{"formula": "Cu substituting for Al at the coincidence interface of Al-terminated θ-CuAl2(001) with N-terminated WC-type TaN(0001)", "case": "most stable site, one antisite atom per 1.08 nm², matched at 3:15 surface cells, rotated by 15°, TaN strained by 0.1% and -3.7%", "xc": "DFT (r2SCAN)", "remark": "an idealized interface, with no sites tried inside the TaN", "shortest Cu-Cu distance from the antisite atom [Å]": 2.45, "shortest Cu-Al distance from the antisite atom [Å]": 2.54, "Bader charge of the Cu antisite atom [e]": -0.98, "Voronoi volume of the Cu antisite atom [Å³]": 14.7}